First-principles data

Formula & Case & Functional & Remark & Result \\
\hline
hydroxylated monoclinic HfO$_2$($\bar{1}$11), with 2.3 terminal OH and 2.3 bridging OH per nm² & reaction O-H* + SiH(NMe2)3 → O-SiH(NMe2)2* + HNMe2 (first ligand exchange), 1.31 nm² supercell & RPBE//r2SCAN+rVV10 & r2SCAN+rVV10 missed its lab check on barriers; a higher saddle may lie on the way; includes a rearrangement after desorption & overall energy barrier including desorption (largest rise from any state to a subsequent one) 1.98 eV \\
hydroxylated (101) surface of α-cristobalite SiO$_2$, 4.9 OH nm⁻², all single silanols & reaction O-SiH2(NEt2)* + OH → O-SiH2(OH)* + NEt2 (ligand's substitution by a radical; following O-H* + SiH2(NEt2)2 → O-SiH2(NEt2)* + HNEt2; the grafted Si is bonded to one O of the surface), 1.63 nm² surface cell & RPBE//r2SCAN+rVV10 & not checked against measurements; no saddle was found & overall energy barrier including desorption (largest rise from any state to a later one) 0.00 eV \\
inward hopping of Cl at the Ru (0001) facet & 1.7 Cl atoms/nm², from the most stable surface site to the most stable site 2.15–4.3 Å below the surface & r2SCAN+rVV10 on rescaled rev-vdW-DF2 geometries & not checked against measurements; the saddle leads to a state with a displaced host atom & effective barrier for the overall process, ZPE not included 9.50 eV \\